Pd2In3 [P-3m1] was studied in r2SCAN, where its Fermi-level density of states equals 0.27 per eV per atom.
Within r2SCAN, Ti4SnC2Te [P-6m2] is found to have a ΔH_f of -0.8 eV/atom.
AcMgZn2In [I-4m2] was studied in r2SCAN, where its Re(ε) at 633 nm equals 1.5 and its absorptive part ε_2 of the complex permittivity for 633 nm light equals 22.
Within HSE06, BaIrN [P4_2/mmc] is found to have a theoretical E_g of 0.0 eV.